In-Zn-O in the amorphous phase (In:Zn at. ratio 5:1), O atom (bonded to 2 In and 1 Zn at 1.94 to 2.08 Å), defect-free, quenched sample 3 by HSE06 on r2SCAN geometries (remark: such values missed their lab check; a learned potential made the glass) → C_Q(¹⁷O) 4.21 MHz
antipolar orthorhombic (Pbca) HfO2 doped with 12.5 cat.% Gd, charge-compensated by oxygen vacancies on 3.12% of the O sites, clamped to the polar phase's (001) plane at -2% biaxial strain, in its own lowest orientation, one quasi-random Hf28Gd4O62 cell by r2SCAN+rVV10 → unit-cell volume per cation site 33.75 Å³, in-plane film stress, averaged over the two in-plane directions (tensile > 0) -1.8 GPa
an adatom of B on free-standing monolayer 2H-MoTe2 by HSE (remark: the same atoms are lower as another defect; such values missed their lab check) → donor level (+/0) above E_v 0.70 eV, donor level (+/0) below E_c 0.87 eV, CTL (+1/0) w.r.t. vacuum -4.51 eV, acceptor level (0/−) above E_v 1.42 eV, acceptor level (0/−) below E_c 0.15 eV, CTL (0/-1) w.r.t. vacuum -3.80 eV
adsorbate-free TiN(100), ordered monolayer of the thiol C7H8S (R-SH → RS* + ½ H2, R = benzyl), 4.48 molecules per nm², 2 per cell by rev-vdW-DF2 → average number of bonds anchoring the adsorbate to the surface 1.5 per molecule, mean bond length between adsorbate S and surface Ti 2.55 Å
near-interfacial V_O in an amorphous La2O3/HfO2 bilayer, both layers amorphous, 5.7 Å into the amorphous La2O3 from interface 1, at a site bonded to 4 La by TASK (remark: one site in one model; a metastable level in HSE06; the glass itself may hold the carrier; a nearby site is lower; a lower state of another sort isn't counted; not converged with the cell's size; the same calculation in HSE06 missed its lab check) → (+1/0) charge transition level above the VBM of amorphous La2O3 3.99 eV
Si_Co at the CSL interface between B20-type CoSi(001) and Ru(0001), substituting on the most compressed Co site, one antisite atom per 0.96 nm², matched at 5:15 surface cells, rotated by 11.6°, Ru strained by 2.5% and -1.4% by r²SCAN (remark: not checked against measurements; an idealized interface, with no sites tried inside the Ru; r2SCAN probably overstates its magnetism; the host has moments that may be an artifact; the interface was relaxed in a higher electronic state) → bulk-to-segregation-site energy difference for the solute, substitutional in bulk CoSi as reference (negative = exothermic segregation) -0.44 eV
hydroxylated α-Al2O3(0001) surface with 15.3 bridging OH groups per nm², band of the bend of OH bonded to two Al (the highest in wavenumber of 3 such; 3 modes per cell) at the reacting site before the step O-H* + Si(nPr)Cl3 → O-Si(nPr)Cl2* + HCl, 1.4 nm² cell by r2SCAN+rVV10 (remark: such values missed their lab check in r2SCAN+rVV10) → intensity-weighted average harmonic wavenumber 923 1/cm, harmonic frequency with H replaced by D 692 1/cm
AlN(0001) slab with F at three per four uppermost Al atoms, after 2.0 N per nm² were each swapped for 3 F, reaction N(surface) + 3/2 F2(g) → 3 F(surface) + 1/2 N2(g), 1.00 nm² cell by rev-vdW-DF2//r2SCAN+rVV10 (remark: not checked against measurements; a rebuilt layer, which a real surface needn't reach; the polar slab has an unscreened field) → average reaction energy from zero to this coverage -11.39 eV